Simulation summary

When K4ZnAs2 (space group No. 166) is calculated with r2SCAN + SOC (remark: The undoped crystal's own electrons and holes change the coefficient by 10 μV/K or more up to 10¹⁸ per cm³ at 900 K, and the second set's often at heavier doping and lower temperature too. Those values hang on the gap, and on giving electrons and holes the same relaxation time. r2SCAN usually makes a gap too narrow. HSE06 gives these bands a gap of 1.41 eV), the a-axis electrical conductivity per relaxation time σ/τ of the undoped material at 600 K is 0.00018 ×10¹⁸ per Ω m s and the undoped conductivity σ along lattice vector c divided by scattering time τ at 600 K is 0.00020 ×10¹⁸ per Ω m s.